Computed values

| compound | space group | system | method | remark | result |
|---|---|---|---|---|---|
| diamond cubic Si | Fd-3m | S on Si's site next to a vacancy of Si, charge -1, spin 1/2, about Cs symmetry, nucleus: Si with 4 Si at 2.36 to 2.40 Å, 4.14 Å from the atom with the most spin, mean of 2 alike | HSE06 hybrid DFT | sensitive to the k-mesh; rough, as it's sensitive to the k-mesh; the isotropic part lacks core polarization | A_iso(²⁹Si) -32.3 MHz; anisotropic ²⁹Si hyperfine constant b (A∥ = a + 2b) -3.94 MHz |
| tetragonal P4mm KNbO₃(001) slab between two TiC(001) contacts held at the same potential | - | 17 cation planes thick, ending in NbO2, rock-salt TiC strained to fit the film, abrupt single-domain model | r2SCAN+rVV10 | not checked against measurements; the electrode is strained by up to 8.1%; sensitive to the k-mesh; carriers spilled into the film in r2SCAN+rVV10, so barriers and fields reflect a pinned band edge, not the interface | out-of-plane E-field in the film (negative if depolarizing) -1.0 MV/cm |
| wurtzite aluminium nitride | P6₃mc | Feᵢ defect, neutral charge state, spin moment 2 μ_B, defect density 1×10²⁰ cm⁻³, orientationally averaged | PBEsol (partly with r2SCAN force constants) + T-matrix and Boltzmann transport | the same calculation in r2SCAN missed its lab check; leaves out scattering by the defect's spin or reorientation | relative reduction in κ_ph (300 K) 61 %; extra thermal resistivity at T = 300 K 5.0 m K/kW |
| α-cristobalite SiO₂ (101) with a trimethylsiloxy grafting density of 2.4 nm⁻² and a surface OH density of 2.4 nm⁻² | - | F atom (in C4F6; bonded to C; F-C 1.38 Å; one of 3 alike) of reacted hexafluorobutadiene (turned into C5H3F6 (with CH3 from the slab, on Si)), at a coverage of 0.61/nm² | r2SCAN on r2SCAN+rVV10 geometries | one of several forms of this termination; other products may be lower | ground-state Bader charge of F -0.67 e; final-state Bader charge of F, including the core-hole charge 0.06 e; screening electrons gained by the adsorbate with the core hole (Bader count, which overstates charge transfer) 0.31; difference between the highest and lowest initial-state F 1s shifts of like atoms 0.25 eV |
| amorphous oxide with a metal composition of In:Ga:Zn = 1:1:4 | - | Ga atom (bonded to 4 O; 2.97 Å from the defect) at interstitial H (charge -1; as a hydroxyl; nearest metals Ga at 2.4 Å, Zn at 2.5 Å, Zn at 2.6 Å, Ga at 2.8 Å and Ga at 3.0 Å) | r2SCAN meta-GGA | not checked against measurements; a learned potential made the glass; it may ionize in a larger cell; metals trap two of the electrons, and in HSE06 such forms are almost never as stable as charge +1; without the cell's charged background, about 0.2 eV higher per unit of positive charge; with the core hole its sign may differ | initial-state Ga 1s core-level binding energy shift relative to the Ga average in the defect-free film 0.00 eV; Ga 1s binding energy shift in the initial-state approximation, relative to the same atom without the defect 0.05 eV |
| amorphous InGaZnO4 (cooled at 270 K/ps) | - | O atom (bonded to 1 In, 2 Ga and 1 Zn at 1.87 to 2.22 Å), defect-free, quenched sample 5 | HSE06 on r2SCAN geometries | such values missed their lab check; a learned potential made the glass | ¹⁷O QCC (C_Q) 4.19 MHz |
| H₃PO₄-assisted hydrolysis of the Si–O bond in the SiO₂ cluster model Si(OH)₂F-OSi(OH)₃ in aqueous solution | - | 3 extra explicit H2O, [etchant] = 1 M, associative pathway | ωB97M-V/C-PCM//B3LYP-D4 | this method missed its lab check | free energy of the pre-reaction complex with respect to the isolated reactants at 25 °C 28.4 kJ mol⁻¹; ΔG of TS1 for Si-O bond formation at 25 °C with respect to the separate reactants 53.8 kJ mol⁻¹; ΔG(INT1, adduct) at 25 °C relative to separated reactants 47.6 kJ mol⁻¹; G_rel of intermediate 2 (adduct, 25 °C, reference: reactants at infinite separation) 47.0 kJ mol⁻¹; product-complex free energy at 25 °C, referenced to the free reactants 22.9 kJ mol⁻¹ |
| native oxide of tungsten, modeled as amorphous WO₃ with 4.1 OH per nm² | - | (1,3-cyclohexadiene)(p-cymene)ruthenium adsorbed, slab cell with a surface area of 1.46 nm² | r2SCAN+rVV10 | an electron probably moves on adsorption; one patch of a glass that a learned potential made; the adsorbed molecule is an ion | closest C···H contact, C of the molecule to H of the surface 2.24 Å; Bader charge of the adsorbate 0.43 e |
| carbon-bridged OSG (SiCOH) with bridging CH₂:O = 1:3 (model Si₃₂C₁₆O₄₈H₃₂) | - | reaction Si-O + H2 → Si-H + H-O of one molecule with one Si-O bond, pre-reaction complex at one representative 1.62 Å Si–O bond, attacked Si coordinated by 3 O and 1 C, leaving O by 2 Si, Si–O–Si angle 138° | r2SCAN+rVV10 | the glass is a bond-switching model | Bader charge on the attacked Si atom 3.15 e; AIM charge on the departing oxygen atom -1.64 e; q_Bader(attacking H of the molecule) -0.01 e; net Bader charge on the transferring H 0.01 e |
| the bcc Mo(110) / about 10 Å of melt-quenched W2C / bcc Mo(110) junction | - | mean of 3 small samples, listed from the bottom up, close-packed rows parallel | r2SCAN + Landauer transport | this method missed its lab check on sharp joins of pure metals; a learned potential made the glass; the film has reacted with the leads | Sharvin-corrected specific resistance 2.70 fΩ m² |
| aqueous cleavage of the Zn-O bond of Zn(OH)(H2O)2-OSn(OH)3 (a cluster model of an oxide of In, Ga, Zn or Sn, such as IGZO or ITO) by HF with H3O⁺ | - | pathway with the new ligand coordinating to the metal first, 3 additional explicit waters, preformed etchant complex at 1 mol/L | ωB97M-V/SMD//B3LYP-D4 | this method missed its lab check; the change with temperature is unreliable; the metal has fewer neighbors than in many solids, so may react far more easily than its film; the metal may hold too few waters; ωB97M-V's barriers on metals are below measured ones; forms with a further bridge, which can be much lower, were left out | largest free energy barrier at 80 °C measured from the reactants or any preceding minimum 17.4 kJ mol⁻¹; log10(k_Eyring/s⁻¹) per bond at 80 °C with 1 mol/L pre-associated etchant 10.3 |
| gaseous SiH2(CF3)⁺ | - | singlet, rearranged, cation of: dihydrido(trifluoromethyl)silicon | ωB97X-D3(BJ) | - | ZPE correction 0.851 eV; harmonic wavenumber of the lowest-frequency vibration 37 cm-1; largest harmonic wavenumber 2370 cm-1 |